Calculated properties

At the r²SCAN + T-matrix and Boltzmann transport level, Nb on Si's site in zinc-blende GeSi (F-43m) (ordered model, charge -1, 2 unpaired electrons, no free-carrier scattering, 1e20 defects/cm³) (remark: this method missed its lab check on dopants that give free carriers; leaves out scattering by the defect's spin or reorientation; the real, disordered material conducts heat much less well) shows a ⟨τ$_{ph}$-def⁻¹⟩ at 0.5 THz (IFC perturbation only) of 0.029 ns⁻¹, a ⟨τ$_{ph}$-def⁻¹⟩ at 1 THz (IFC perturbation only) of 0.52 ns⁻¹, a ⟨τ$_{ph}$-def⁻¹⟩ at 1.5 THz (IFC perturbation only) of 3.4 ns⁻¹, a ⟨τ$_{ph}$-def⁻¹⟩ at 2 THz (IFC perturbation only) of 20 ns⁻¹, a ⟨τ$_{ph}$-def⁻¹⟩ at 3 THz (IFC perturbation only) of 140 ns⁻¹ and a ⟨τ$_{ph}$-def⁻¹⟩ at 4 THz (IFC perturbation only) of 75 ns⁻¹.

At the HSE06 (partly with r²SCAN force constants) + T-matrix and Boltzmann transport level, substitutional Bi (BiC) in cubic diamond (carbon) (charge +1, no free-carrier scattering, 1e20 defects/cm³) (remark: the same calculation in r2SCAN missed its lab check on dopants that give free carriers; from a small supercell, whose images affect the defect strongly) shows a ⟨τ$_{ph}$-def⁻¹⟩ at 4 THz (IFC perturbation only) of 0.22 ns⁻¹, a ⟨τ$_{ph}$-def⁻¹⟩ at 6 THz (IFC perturbation only) of 1.2 ns⁻¹, a ⟨τ$_{ph}$-def⁻¹⟩ at 8 THz (IFC perturbation only) of 4.2 ns⁻¹, a ⟨τ$_{ph}$-def⁻¹⟩ at 12 THz (IFC perturbation only) of 38 ns⁻¹, a ⟨τ$_{ph}$-def⁻¹⟩ at 16 THz (IFC perturbation only) of 180 ns⁻¹ and a ⟨τ$_{ph}$-def⁻¹⟩ at 24 THz (IFC perturbation only) of 100 ns⁻¹.

At the HSE06 (partly with r²SCAN force constants) + T-matrix and Boltzmann transport level, Pd on Al's site in wurtzite AlN (P63mc) (neutral, 3 unpaired electrons, 1e20 defects/cm³) (remark: the same calculation in r2SCAN missed its lab check; leaves out scattering by the defect's spin or reorientation) shows a ⟨τ$_{ph}$-def⁻¹⟩ at 2 THz (IFC perturbation only) of 0.25 ns⁻¹, a ⟨τ$_{ph}$-def⁻¹⟩ at 3 THz (IFC perturbation only) of 1.5 ns⁻¹, a ⟨τ$_{ph}$-def⁻¹⟩ at 4 THz (IFC perturbation only) of 6.9 ns⁻¹, a ⟨τ$_{ph}$-def⁻¹⟩ at 6 THz (IFC perturbation only) of 160 ns⁻¹, a ⟨τ$_{ph}$-def⁻¹⟩ at 8 THz (IFC perturbation only) of 84 ns⁻¹ and a ⟨τ$_{ph}$-def⁻¹⟩ at 12 THz (IFC perturbation only) of 66 ns⁻¹.

At the HSE06 (partly with r²SCAN force constants) + T-matrix and Boltzmann transport level, In-site Zr (ZrIn) in ZnInGaO$_{4}$ (IGZO) (R3m, No. 160) (ordered model, charge +1, no free-carrier scattering, 1e20 defects/cm³) (remark: the same calculation in r2SCAN missed its lab check on dopants that give free carriers; the defect's scattering is probably a little low; the change in the bonds probably reaches beyond the atoms calculated; the real, disordered material conducts heat much less well) shows a ⟨τ$_{ph}$-def⁻¹⟩ at 0.5 THz (IFC perturbation only) of 0.0062 ns⁻¹, a ⟨τ$_{ph}$-def⁻¹⟩ at 1 THz (IFC perturbation only) of 0.14 ns⁻¹, a ⟨τ$_{ph}$-def⁻¹⟩ at 1.5 THz (IFC perturbation only) of 23 ns⁻¹, a ⟨τ$_{ph}$-def⁻¹⟩ at 2 THz (IFC perturbation only) of 2.0 ns⁻¹, a ⟨τ$_{ph}$-def⁻¹⟩ at 3 THz (IFC perturbation only) of 39 ns⁻¹ and a ⟨τ$_{ph}$-def⁻¹⟩ at 4 THz (IFC perturbation only) of 38 ns⁻¹.

At the r²SCAN + T-matrix and Boltzmann transport level, Sn-site Sc (ScSn) in cassiterite (stannic oxide) (charge -1, no free-carrier scattering, 1e20 defects/cm³) (remark: this method missed its lab check on dopants that give free carriers; the defect's scattering is probably a little low) shows a ⟨τ$_{ph}$-def⁻¹⟩ at 1.5 THz (IFC perturbation only) of 0.093 ns⁻¹, a ⟨τ$_{ph}$-def⁻¹⟩ at 2 THz (IFC perturbation only) of 0.39 ns⁻¹, a ⟨τ$_{ph}$-def⁻¹⟩ at 3 THz (IFC perturbation only) of 17 ns⁻¹, a ⟨τ$_{ph}$-def⁻¹⟩ at 4 THz (IFC perturbation only) of 19 ns⁻¹, a ⟨τ$_{ph}$-def⁻¹⟩ at 6 THz (IFC perturbation only) of 19 ns⁻¹ and a ⟨τ$_{ph}$-def⁻¹⟩ at 8 THz (IFC perturbation only) of 32 ns⁻¹.

At the HSE06 (partly with r²SCAN force constants) + T-matrix and Boltzmann transport level, Al-site Cu (CuAl) in α-aluminium oxide (R$\bar{3}$c, No. 167) (neutral, 2 unpaired electrons, 1e20 defects/cm³) (remark: the same calculation in r2SCAN missed its lab check; leaves out scattering by the defect's spin or reorientation) shows a ⟨τ$_{ph}$-def⁻¹⟩ at 2 THz (IFC perturbation only) of 0.045 ns⁻¹, a ⟨τ$_{ph}$-def⁻¹⟩ at 3 THz (IFC perturbation only) of 0.25 ns⁻¹, a ⟨τ$_{ph}$-def⁻¹⟩ at 4 THz (IFC perturbation only) of 0.82 ns⁻¹, a ⟨τ$_{ph}$-def⁻¹⟩ at 6 THz (IFC perturbation only) of 5.0 ns⁻¹, a ⟨τ$_{ph}$-def⁻¹⟩ at 8 THz (IFC perturbation only) of 14 ns⁻¹ and a ⟨τ$_{ph}$-def⁻¹⟩ at 12 THz (IFC perturbation only) of 30 ns⁻¹.

According to PBEsol (partly with r²SCAN force constants) + T-matrix and Boltzmann transport, As-site S (SAs) in AlAs (aluminium arsenide) (charge +1, no free-carrier scattering, 1e20 defects/cm³) (remark: the same calculation in r2SCAN missed its lab check on dopants that give free carriers; the defect's scattering is probably a little low) has a ⟨τ$_{ph}$-def⁻¹⟩ at 0.5 THz (IFC perturbation only) of 0.00045 ns⁻¹, a ⟨τ$_{ph}$-def⁻¹⟩ at 1 THz (IFC perturbation only) of 0.011 ns⁻¹, a ⟨τ$_{ph}$-def⁻¹⟩ at 1.5 THz (IFC perturbation only) of 0.11 ns⁻¹, a ⟨τ$_{ph}$-def⁻¹⟩ at 2 THz (IFC perturbation only) of 1.3 ns⁻¹, a ⟨τ$_{ph}$-def⁻¹⟩ at 3 THz (IFC perturbation only) of 19 ns⁻¹ and a ⟨τ$_{ph}$-def⁻¹⟩ at 4 THz (IFC perturbation only) of 21 ns⁻¹.

At the r²SCAN + T-matrix and Boltzmann transport level, B on Ga's site in α-Ga2O3 (R-3c) (neutral, B relaxed off the site, 1e20 defects/cm³) (remark: this method missed its lab check; the change in the bonds probably reaches beyond the atoms calculated) shows a ⟨τ$_{ph}$-def⁻¹⟩ at 1.5 THz (IFC perturbation only) of 2.4 ns⁻¹, a ⟨τ$_{ph}$-def⁻¹⟩ at 2 THz (IFC perturbation only) of 9.1 ns⁻¹, a ⟨τ$_{ph}$-def⁻¹⟩ at 3 THz (IFC perturbation only) of 110 ns⁻¹, a ⟨τ$_{ph}$-def⁻¹⟩ at 4 THz (IFC perturbation only) of 110 ns⁻¹, a ⟨τ$_{ph}$-def⁻¹⟩ at 6 THz (IFC perturbation only) of 120 ns⁻¹ and a ⟨τ$_{ph}$-def⁻¹⟩ at 8 THz (IFC perturbation only) of 150 ns⁻¹.

At the r²SCAN + T-matrix and Boltzmann transport level, Al-site Sb (SbAl) in zincblende aluminium phosphide (neutral, 1e20 defects/cm³) (remark: this method missed its lab check) shows a ⟨τ$_{ph}$-def⁻¹⟩ at 1 THz (IFC perturbation only) of 4.7 ns⁻¹, a ⟨τ$_{ph}$-def⁻¹⟩ at 1.5 THz (IFC perturbation only) of 71 ns⁻¹, a ⟨τ$_{ph}$-def⁻¹⟩ at 2 THz (IFC perturbation only) of 740 ns⁻¹, a ⟨τ$_{ph}$-def⁻¹⟩ at 3 THz (IFC perturbation only) of 120 ns⁻¹, a ⟨τ$_{ph}$-def⁻¹⟩ at 4 THz (IFC perturbation only) of 110 ns⁻¹ and a ⟨τ$_{ph}$-def⁻¹⟩ at 6 THz (IFC perturbation only) of 63 ns⁻¹.

At the PBEsol (partly with r²SCAN force constants) + T-matrix and Boltzmann transport level, Er substituting for In in indium(III) phosphide (InP) (charge q = 0, n_def = 1×10²⁰ cm⁻³) (remark: the same calculation in r2SCAN missed its lab check) shows a ⟨τ$_{ph}$-def⁻¹⟩ at 0.5 THz (IFC perturbation only) of 0.14 ns⁻¹, a ⟨τ$_{ph}$-def⁻¹⟩ at 1 THz (IFC perturbation only) of 4.1 ns⁻¹, a ⟨τ$_{ph}$-def⁻¹⟩ at 1.5 THz (IFC perturbation only) of 52 ns⁻¹, a ⟨τ$_{ph}$-def⁻¹⟩ at 2 THz (IFC perturbation only) of 33 ns⁻¹ and a ⟨τ$_{ph}$-def⁻¹⟩ at 3 THz (IFC perturbation only) of 1.2 ns⁻¹.

At the HSE06 (partly with r²SCAN force constants) + T-matrix and Boltzmann transport level, K in an interstitial position (K$_{i}$) in Si (elemental silicon) (charge +1, no free-carrier scattering, 1e20 defects/cm³) (remark: the same calculation in r2SCAN missed its lab check on dopants that give free carriers) shows a ⟨τ$_{ph}$-def⁻¹⟩ at 1 THz (IFC perturbation only) of 0.044 ns⁻¹, a ⟨τ$_{ph}$-def⁻¹⟩ at 1.5 THz (IFC perturbation only) of 0.23 ns⁻¹, a ⟨τ$_{ph}$-def⁻¹⟩ at 2 THz (IFC perturbation only) of 0.77 ns⁻¹, a ⟨τ$_{ph}$-def⁻¹⟩ at 3 THz (IFC perturbation only) of 5.9 ns⁻¹, a ⟨τ$_{ph}$-def⁻¹⟩ at 4 THz (IFC perturbation only) of 67 ns⁻¹ and a ⟨τ$_{ph}$-def⁻¹⟩ at 6 THz (IFC perturbation only) of 190 ns⁻¹.

According to r²SCAN + T-matrix and Boltzmann transport, Si-site Mo (MoSi) in 4H-carborundum (4H polytype, quasi-cubic (k) Si site, charge +2, no free-carrier scattering, 1e20 defects/cm³) (remark: this method missed its lab check on dopants that give free carriers; the defect's scattering is probably a little low) has a ⟨τ$_{ph}$-def⁻¹⟩ at 2 THz (IFC perturbation only) of 0.22 ns⁻¹, a ⟨τ$_{ph}$-def⁻¹⟩ at 3 THz (IFC perturbation only) of 1.1 ns⁻¹, a ⟨τ$_{ph}$-def⁻¹⟩ at 4 THz (IFC perturbation only) of 3.4 ns⁻¹, a ⟨τ$_{ph}$-def⁻¹⟩ at 6 THz (IFC perturbation only) of 19 ns⁻¹, a ⟨τ$_{ph}$-def⁻¹⟩ at 8 THz (IFC perturbation only) of 68 ns⁻¹ and a ⟨τ$_{ph}$-def⁻¹⟩ at 12 THz (IFC perturbation only) of 53 ns⁻¹.